According to transition-state theory on PBE0-D3(BJ), the gas-phase reaction Ta(vinyl)F4 → TaHF4 + C2H2 (remark: not checked against measurements; the saddle lies below the separated products) has a log10 k∞ (s⁻¹) at 200 °C of -10.2, a log10 k∞ (s⁻¹) at 300 °C of -6.1 and a log10 k∞ (s⁻¹) at 400 °C of -3.2. According to r²SCAN+rVV10, the reaction Ru(tmm)(CO)3 → Ru(tmm)(CO)2* + CO* (Ru(tmm)(CO)3 = tricarbonyl(trimethylenemethane)ruthenium) at a full inhibitor layer of trimethylamine (bound by NMe3 → C3H8N* + ½ H2; 3.2 per nm²) on clean (0001) facet of Ru (simulation cell cross-section 1.57 nm²) (remark: not checked against measurements; other bonds change too; the inhibitors move aside, over an unknown barrier) has a ΔE, separated reactants → adsorbed products of -1.98 eV. According to rev-vdW-DF2, the band of the rock of CH3 bonded to N (mixed with the antisymmetric N-C stretch of CH3 bonded to N; the 4th highest in wavenumber of 4 such; one mode per cell) at the reacting site after the step O-H* + O-Hf(C5H5)(NMe2)2* → (O)2Hf(C5H5)(NMe2)* + HNMe2 (earlier: HfCp(NMe2)3 binds at O-H and loses NMe2 as HNMe2) on amorphous SiO2 with 4.1 OH/nm² (supercell cross-section 1.5 nm²) (remark: such values missed their lab check in r2SCAN+rVV10; one small patch, and a learned potential made the glass; the product may have lower forms) has a vibrational frequency in the harmonic approximation of 1037 cm-1. At the rev-vdW-DF2 level, MoOI adsorbed on Mo(321) shows a change in zero-point vibrational energy (ZPVE) upon adsorption of 0.03 eV, a net Bader charge of the adsorbate of -1.13 e, an adsorbate-induced work function change, one adsorbate per 1.11 nm² of -0.06 eV and a highest harmonic vibrational frequency of the adsorbate of 485 cm-1. According to rev-vdW-DF2//r²SCAN+rVV10, amorphous Si3N4 with NH2 and NH (rearranged, 3.4 HF adsorbed per nm²) (1.16 nm^2 surface supercell) (remark: a rebuilt layer, which a real surface needn't reach; one patch of a glass that a learned potential made) has a vacuum-level shift ΔE_vac from the unmodified surface, with the slab-interior potential as reference of 0.23 eV. According to ωB97M-V//r²SCAN+rVV10, the reaction O-H* + SnI4 → O-SnI3* + HI (first ligand exchange) on hydroxylated (0001) surface of wurtzite-type ZnO, bearing 5.6 bridging OH groups per square nanometre (periodic surface cell, 1.08 nm²) (remark: r2SCAN+rVV10 missed its lab check on barriers; the polar slab has an unscreened field) has a forward barrier from an intermediate state of 2.47 eV, an ETS − E(separated reactants) of -0.99 eV, a ΔE‡_rev (referenced to an intermediate) of 1.01 eV and a maximum uphill energy along the full pathway through desorption, from any state to any later one of 2.47 eV. At the DD-PBE0 level, N on O's site in amorphous InGaZnO4 of low density (5.24 g/cm³) (remark: a learned potential made the glass; not checked against measurements, and a related check on crystals missed; a single hole may be bound too weakly) shows a standard deviation of the (+1/0) charge transition level over sites of 0.40 eV, a standard deviation of the (0/-1) charge transition level over sites of 0.37 eV, an RMS deviation of E(+1/0) − EV from its site average of 0.39 eV and an RMS deviation of E(0/-1) − EV from its site average of 0.38 eV. According to ωB97X-D3(BJ), gaseous SiHF (name: fluorosilylene) has a net Hirshfeld charge on the Si atom of 0.32 e, a net Hirshfeld charge on the H atom of -0.11 e and a net Hirshfeld charge on the F atom of -0.21 e. At the vdW-DF2 level, BuPO3H2 adsorbed on W(110), with half a layer of O in threefold hollows (2×1) (adsorbed without dissociation, 0.59/nm²) shows a shortest O-W bond length between adsorbate and surface of 2.27 Å. According to ωB97M-V//ωB97X-D3(BJ), gaseous V(NH2)4 (name: tetraamidovanadium) has a vanadium 3d content of the orbital vacated by vertical electron removal of 90 %, a hydrogen 1s content of the orbital vacated by vertical electron removal of 7 % and a root-mean-square orbital radius r_rms of the electron removed by vertical ionization of 1.0 Å. According to PBE0-D3(BJ)//ωB97X-D3(BJ), the gas-phase dissociative electron attachment e⁻ + GaMe3(PMe3) → GaMe2(PMe3)⁻ + CH3 (remark: not checked against measurements) has a thermodynamic threshold (T = 0 K) of 2.79 eV. At the r²SCAN+rVV10 level, tetragonal ZrO2:Ce (P42/nmc, Ce at 6.25% of cations) (in-plane cell vectors of the polar phase's (111) plane scaled by +1% biaxial strain, own orientation of lowest energy, one special quasi-random Zr30Ce2O64 cell) shows an average dynamical charge of Ce, Born (transverse) of 5.42 e, an average dynamical charge of Zr, Born (transverse) of 5.46 e and an average dynamical charge of O, Born (transverse) of -2.73 e.